First-principles data

- silver tantalum sulfide AgTaS3 [Cmcm]: r2SCAN, harmonic mean force constant of Ag (r2SCAN) 63 N/m